Calculated properties

Crystal; Space group; System; Functional; net spin within the atom's Voronoi cell [electrons]
diamond cubic silicon; Fd-3m, no. 227; niobium substitutional, charge 0, spin 1/2, about D2d symmetry, nucleus: Si with 4 Si at 2.35 to 2.36 Å, 7.7 Å from the atom with the most spin, mean of 8 alike; r²SCAN on HSE06 geometries; 0.001